Computed values

| formula | case | theory | remark | defect formation energy [eV] |
|---|---|---|---|---|
| GaBNP | neutral Ga-on-B antisite defect in a sheet, 32-atom cell, from the pure elements | PBEsol+D3 | doubtful: it includes the strain energy of another functional's geometry | 1.6 |